Calculated properties

We ran r2SCAN meta-GGA on the (001) face of Be5Ge2Si3N10 in P2_1, monoclinic and found that its surface energy σ is 1.29 J/m2. We ran r2SCAN meta-GGA on the (100) face of Na8SrZnW2N8 in P1, triclinic (remark: perhaps lowered by a distortion) and found that its surface energy σ is 0.39 J/m2. When the (11-21) face of LiNi5Sn3 in P6_3/mcm, hexagonal (no spin) is calculated with r2SCAN meta-GGA, the surface energy σ is 1.18 J/m2. When the (100) face of Pd4PtIn2Al in Pbam, orthorhombic is calculated with r²SCAN+rVV10, the surface energy σ is 1.57 J/m2. We ran r2SCAN meta-GGA on the (112) face of TiZnGa2 in P4_2/mmc, tetragonal and found that its surface energy σ is 1.26 J/m2. We ran r2SCAN meta-GGA on the (110) face of CoNi2PtSi8 in P4/mmm, tetragonal (no spin) and found that its surface energy σ is 1.37 J/m2. When the (1-13) surface of Li3MgNbO5 in P-1 is calculated with r2SCAN meta-GGA, the surface energy σ is 1.05 J/m2. We ran r2SCAN meta-GGA on the (001) face of WCrGe in I4/mmm, tetragonal and found that its surface energy σ is 1.04 J/m2. We ran r2SCAN meta-GGA on the (10-14) face of LiTa3N4 in P-3m1, trigonal and found that its surface energy σ is 1.33 J/m2. When the (001) face of trizirconium tetranitride in Cmcm, orthorhombic is calculated with r2SCAN meta-GGA, the surface energy σ is 1.36 J/m2. We ran r2SCAN meta-GGA on the (100) face of CuMg23Cd7GaO32 in P1, triclinic and found that its surface energy σ is 1.28 J/m2. We ran r2SCAN meta-GGA on the (110) face of TaFeSi2 in Pbam, orthorhombic and found that its surface energy σ is 2.15 J/m2.